Within r²SCAN, Mg,O-codoped wurtzite Al0.67Sc0.33N with 4.17% of the cation sites occupied by Mg and 4.17% of the anion sites by O (fully relaxed, single Al30Sc16Mg2N46O2 SQS) (remark: the same calculation in HSE06 missed its lab check) is found to have a theoretical bandgap (counting any defect levels) of 3.63 eV. The hydrogen-platinum pair (H(i)–Pt(Si)) in silicon (Si) (net spin moment: 1 μB for charge 0, 0 μB for charge -1) was studied in HISS (remark: the spin is unsure), where its mass-weighted lattice relaxation ΔQ between the 0 and -1 charge states equals 2.87 amu^½ Å and its maximum displacement of any atom between the q = 0 and q = -1 geometries equals 0.26 angstrom.